First-principles data

Formula	Symmetry	System	Method	Remark	Result
VMo4	C2/m	-	LDA	doubtful: it includes the strain energy of another functional's geometry	enthalpy of formation -0.06 eV/atom
KCd2F5	Immm	O substituting for F (3-fold site), 1 in 20	HSE06	-	computed gap between the highest occupied and lowest unoccupied levels 3.263 eV; total spin magnetic moment of the cell 1 μB; max. atomic spin moment ms 0.891 μB
rubidium hexaiodopalladate (Rb₂PdI₆)	I4/m, No. 87	(101)-oriented surface, t_film = 6.3 Å	BLYP	-	ionization potential 5.31 eV
ScIn₂S₄	Imma, No. 74	-	r²SCAN	-	density of states within about 0.4 eV of the Fermi energy 0.403 states/eV per atom
yttrium oxide (Y₂O₃)	-	thin (001)-oriented layer, slab thickness of about 13 Å	LDA	-	electron affinity 1.93 eV
BaIrAlO6	P312	(11-20) surface, 5.1 Å film	HSE06	-	computed Eg (direct) 2.158 eV
CaRh₂B₂	Fddd, No. 70	(010)-oriented surface, t_film = 9.2 Å	GGA-PBEsol	-	γ_surf 1.95 J/m²
Sc2Br2Cl	C2/m	neutral Br vacancy (3-fold site), 30-atom cell, from the pure elements	r2SCAN+rVV10	-	defect formation enthalpy ΔHf 4.11 eV
MgBeZn₂O₄	I4̄2m, No. 121	-	SevenNet-l3i5 (machine-learned potential)	-	enthalpy of formation -2.03 eV/atom
cubic perovskite KUO₃	-	-	PBEsol+U	doubtful	highest zone-center phonon frequency of the computed cell 819.8 1/cm
MgS	Pmmn	Bi substituting for Mg (site 2 of 2), 1 in 24	GGA-PBEsol	-	ΔE_sub 3.50 eV
Pt₇Ge	Fm3̄m, No. 225	neutral platinum vacancy (VPt) (next to 2 Ge and 10 Pt), supercell of 32 atoms, under germanium-rich conditions	rVV10	doubtful: it includes the strain energy of another functional's geometry	defect formation enthalpy ΔHf -0.31 eV
ordered AlP₀.₈Sb₀.₂	I4̄, No. 82	-	HISS+SOC	-	computed bandgap 2.26 eV
cubic antiperovskite Ca₃GeO	-	sulfur replacing oxygen (SO), 1 out of 8	HSE06	-	unit cell dimension a 4.785 Å; average distance from the dopant site to its 6 nearest neighbors 2.555 Å; atomic volume change ΔΩ/Ω0 4.374 %
ordered ZrZnGa₀.₅Al₀.₅	P6̄m2, No. 187	-	PET-MAD-S 1.6 (machine-learned potential)	-	enthalpy of formation -0.52 eV/atom
ordered Mg₀.₅Zn₁.₅Rh	P2₁/m, No. 11	(010)-oriented surface, t_film = 4.0 Å	r²SCAN	-	mean nearest-neighbour distance 2.500 Å; geometric slab thickness excluding atomic radii 3.099 Å; shortest interatomic contact 2.456 Å